[r2SCAN] ordered CdSiAs₀.₅P₁.₅ in No. 5: net magnetic moment = 0.0 μB per atom
[r2SCAN with spin-orbit coupling, by independent particles and with the shift to HSE06's gap] Ga4Ge2As4H5BrCl4 in P3m1, gap: HSE06, wavelength: 589, thickness: 500 (remark: rough): absorption coefficient at 589 nm with spin-orbit coupling = 1.61 per μm
[a fit to the RPA's screening (on r2SCAN's bands)] MgSn(PO₄)₂ in No. 12: inverse range of the screening = 1.45 Å⁻¹
[r2SCAN] indium vanadate in No. 63: electronic permittivity by r2SCAN = 3.89
[HSE06] NdBN₃H₃ in No. 176 (remark: 4f levels left out): calculated least direct gap = 3.79 eV
[HSE06] NbSbO5 in Cc: formation energy = -2.0 eV per atom
[HSEsol] LuMgHgAuS4 in P2/m (remark: without LO-TO splitting): highest zone-center phonon frequency = 415 cm⁻¹
[r2SCAN+rVV10] Ba2OSe in P3121: density = 4.65 g/cm³, energy above competing phases = 117 meV/atom, cohesive energy = 5.00 eV/atom
[r2SCAN] WRe₂N in No. 156: net magnetic moment = 0.0 μB per atom
[r2SCAN+U] titanium(III) oxide in No. 9: shear modulus = 76 GPa, Young's modulus = 202 GPa [measured: Ti2O3 (α-Al2O3 type, R-3c): shear modulus 94.51 GPa (296 K, Hill average of single-crystal constants, ultrasonic pulse)]
[Boltzmann equation in r2SCAN+U] Cu2Pd3O5 in Cccm, temperature: 300: mean width of the phonons, as a share of their frequency, at 300 K by the Boltzmann equation in r2SCAN+U = 0.50 %, share of the lattice thermal conductivity that is tunnelling between modes at 300 K by the Boltzmann equation in r2SCAN+U = 2.00 %
[Boltzmann equation in r2SCAN] Mg3WN4 in Pmn21: share of the lattice thermal conductivity that is tunnelling between modes at 300 K by the Boltzmann equation in r2SCAN = 0.63 %, ratio of the best direction's lattice thermal conductivity to the worst's at 300 K by the Boltzmann equation in r2SCAN = 1.32, lattice thermal conductivity in its worst direction at 300 K by the Boltzmann equation in r2SCAN = 31.68 W/(m K), mean width of the phonons, as a share of their frequency, at 300 K by the Boltzmann equation in r2SCAN = 0.66 %, mean lattice thermal conductivity in r2SCAN at 300 K = 37.4 W/(m K)
[r2SCAN] ordered Zr₀.₈₇₅Ti₀.₁₂₅N in No. 225: volume = 12 Å³ per atom
[r2SCAN] Li₂BaMo₂O₈ in No. 15, (100) facet: surface energy = 0.3 J/m²
[r2SCAN] ScTa₂B₆ in No. 191: net magnetic moment = 0.0 μB per atom
[r2SCAN] SrMg₂Si₂O₇ in No. 15: formation energy = -3.1 eV per atom
[r2SCAN] Ag₃Mg₂O₃ in No. 166: ratio of the second-greatest to the greatest of the three principal plasma energies = 1, share of sunlight that a flat surface absorbs = 60 %, transmittance of daylight through a film 10 nm thick = 41 %, plasmonic quality −ε1/ε2 at 633 nm = 0.00, reflectance at 633 nm = 44 %, contrast of the reflectance between polarisations at 633 nm = 11 points
[a photodiode's simulation (drift-diffusion, with HSE06's gap and AMSET on r2SCAN's bands)] SiCH₃ in No. 147, wavelength: 355, thickness: 2000, diameter: 50, bias: 3, gap: HSE06, bands: semilocal: quantum efficiency at 355 nm = 100 %
[r2SCAN] strontium scandate in No. 63, (131) facet: surface energy = 1.1 J/m²
[r2SCAN] lithium peroxide in No. 14: density = 2.16 g/cm³, cohesive energy = 3.70 eV/atom [measured: Li2O2 (P63/mmc): density 2.31 g/cm³]
[r2SCAN] NbSiSb in P4/nmm: bulk modulus = 142 GPa
[r2SCAN+rVV10] TaWAs₂ in No. 187: net magnetic moment = 0.0 μB per atom
[r2SCAN] Pd3S2 in R32: bulk modulus = 113 GPa
[Boltzmann equation in r2SCAN+rVV10] Cd2GeTe4 in I-4, temperature: 300: mean lattice thermal conductivity at 300 K by the Boltzmann equation in r2SCAN = 2.69 W/(m K), lattice thermal conductivity in its worst direction at 300 K by the Boltzmann equation in r2SCAN = 1.72 W/(m K), ratio of the best direction's lattice thermal conductivity to the worst's at 300 K by the Boltzmann equation in r2SCAN = 1.84, mean width of the phonons, as a share of their frequency, at 300 K by the Boltzmann equation in r2SCAN = 1.26 %, share of the lattice thermal conductivity that is tunnelling between modes at 300 K by the Boltzmann equation in r2SCAN = 1.59 %